Calculated properties

When PdAl3 (P21/m) is calculated with DFT-PBEsol, the calculated band gap is 0.00 eV.

When BaLaI5 (C2/c) is calculated with PET-MAD-S 1.6 (machine-learned potential), the formation energy is -2.06 eV/atom.